Computed values

Pd5 cluster on Cu(111) (lowest form found, unreacted with the surface) was studied in RPBE (remark: the same calculation in r2SCAN+rVV10 missed its lab check), where its binding energy per atom against isolated adatoms (positive if bound) equals 0.31 eV, its binding energy per atom against free atoms (positive if bound) equals 2.82 eV and its energy to split into adsorbed clusters of 3 and 2 atoms equals 0.62 eV.
a 3-atom Ag cluster on CH3-terminated Si(111), with one CH3 per top-layer Si atom (lowest form found, unreacted with the surface) was studied in rev-vdW-DF2 (remark: the same calculation in r2SCAN+rVV10 missed its lab check), where its binding energy per atom against isolated adatoms (positive if bound) equals 0.88 eV, its energy per atom relative to the bulk metal equals 1.73 eV and its binding energy per atom against free atoms (positive if bound) equals 1.04 eV.